{"compound": "Au₂PBi", "space_group": "I4̄2d", "system": "using the In₂PBi cell parameters", "method": "HSE06", "calculated band gap [eV]": 0.00}
{"compound": "Pb₃MnBi₂O₉", "space_group": "P3̄m1", "system": "using the Ba₃MnBi₂O₉ cell parameters", "method": "HSE06", "calculated band gap [eV]": 0.00}
{"compound": "trigonal Se", "space_group": "P3₁21", "system": "+1.5% shear deformation between [0001] and [11̄00]", "method": "HSE06+D3", "calculated band gap [eV]": 2.08, "experiment": "unstrained Se (P3121): band gap 1.8 eV (298 K)"}
{"compound": "RbZnBi", "space_group": "P4/nmm", "method": "LDA", "calculated band gap [eV]": 0.00}
{"compound": "AgF₂H", "space_group": "R3̄m", "system": "under an applied pressure of 8 GPa", "method": "HSE06", "calculated band gap [eV]": 3.40}
{"compound": "Y₂GdScS₆", "space_group": "C2/m", "method": "HSE06", "calculated band gap [eV]": 1.46}
{"compound": "In2Al4AsPSb4", "space_group": "Cm", "system": "+2.25% shear strain between [001] and [010]", "method": "HSE06", "calculated band gap [eV]": 0.26}
{"compound": "ZnN₆", "space_group": "C2", "method": "HSE06", "calculated band gap [eV]": 4.80}